Simulation summary

According to r2SCAN, LiBiO2 in No. 72 (remark: or more) has a heaviest principal electron mass of 50 m_e and a hole effective mass in the heaviest direction of 50 m_e. At the a calculation of effective masses (r2SCAN on HSE06's structure, without spin-orbit coupling) level, Ca2TiO4 in No. 55 (remark: or more) shows a heaviest principal electron mass of 50 m_e.